{"formula": "a-In–Ga–Zn–O with cation ratio In:Ga:Zn = 2:1:2", "case": "O atom (bonded to 1 In and 2 Zn; 2.31 Å from the defect) at interstitial H (charge +1; as a hydroxyl; nearest metals Zn at 2.5 Å, Zn at 2.6 Å, In at 2.8 Å, Zn at 2.9 Å and Zn at 3.0 Å)", "xc": "LAK on r2SCAN geometries", "remark": "such values missed their lab check; a learned potential made the glass", "¹⁷O NMR quadrupolar coupling parameter C_Q [MHz]": 2.91}
{"formula": "amorphous In-Ga-O with In:Ga = 3:1", "case": "O atom (bonded to 3 In and 1 Ga at 1.82 to 2.28 Å), defect-free, quenched sample 2", "xc": "r²SCAN", "remark": "such values missed their lab check; a learned potential made the glass", "¹⁷O NMR quadrupolar coupling parameter C_Q [MHz]": 2.75, "quadrupolar asymmetry parameter ηQ": 0.17}